Simulation summary

formula, space group, case, functional, remark, result
PtHfSrBaO6, "Cm, no. 8", -, r²SCAN, -, max. Γ phonon freq. (computed cell) 812.5 cm^-1; Sr2HfPtO6–Ba2HfPtO6 mixing energy (C2/m endmembers as reference) 11.61 meV atom⁻¹
CsKHgTe, F-43m, -, DSH, -, calculated direct band gap 2.959 eV
Mg6ZnGa, I4/mmm, -, LAK, -, calculated band gap E_g 0.00 eV
Cu2Y2TeS3, "Cm, no. 8", -, PBEsol, -, volume 21.1 Å³ per atom
NbHf3CN3, "P3m1, no. 156", with the lattice vectors of Hf3ZrCN3, r²SCAN, -, calculated band gap E_g 0.00 eV
Al5P3Sb2, Imm2, -, r²SCAN+D3(BJ)-ATM, -, calculated band gap E_g 0.62 eV
SrZnC2O6, R-3, "+1.5% biaxial strain in the (10-10) plane, other dimensions held", r²SCAN, -, strain energy 3.233 meV atom⁻¹; avg. in-plane stress (+ = tension) 2.871 GPa
PdTa2, "P4/nmm, no. 129", -, PET-MAD-S 1.6 (machine-learned potential), -, G_H 50.30 GPa; Young's modulus (Voigt–Reuss–Hill average) 137.0 GPa; C11 196.7 GPa; C12 171.1 GPa; C13 133.9 GPa; C33 219.0 GPa
SnLi2BeS4, "I-4, no. 82", -, r²SCAN, -, frequency of the lowest Γ-point optical mode (negative values denote imaginary frequencies) 127.1 cm^-1; mean clamped-ion dielectric constant 4.722; n_∞ (orientational average) 2.173; birefringence (n_e − n_o) 0.079
NbVP2, "Pmc21, no. 26", -, PET-MAD-S 1.6 (machine-learned potential), -, frequency of the lowest Γ-point optical mode (negative values denote imaginary frequencies) 153.9 cm^-1
SnGeTi2O6, "Pm, no. 6", -, r²SCAN+rVV10, -, formation energy from the elements -2.48 eV/atom
TlLi2AsO4, "I-42m, no. 121", -, MACE-MPA-0 (machine-learned potential), -, volume 14.1 Å³ per atom
Zr4CN2, "I-4m2, no. 119", -, r²SCAN, -, volume 14.2 Å³ per atom
ZnAg5, "P-6m2, no. 187", -, r²SCAN, -, phonon-limited basal-plane resistivity at 300 K 3.772 μΩ-cm; phonon-limited resistivity along the c axis at 300 K 3.496 μΩ-cm; λ 0.264; electronic mean free path ℓ at 300 K 27.85 nm
ZnBeS2, "P-4m2, no. 115", -, PET-OMat-S (machine-learned potential), -, C44 58.70 GPa; Hill-averaged Poisson ratio 0.260; longitudinal sound speed in the polycrystalline material 6.486 km s⁻¹; polycrystalline shear wave velocity 3.693 km s⁻¹; θ_D from the mean sound velocity 473.5 K
B2 PdMn, -, -2% (110) biaxial strain, LDA, not the ground state; doubtful, mean carrier speed at the Fermi energy 4.230 10⁵ m/s; strain energy 10.60 meV atom⁻¹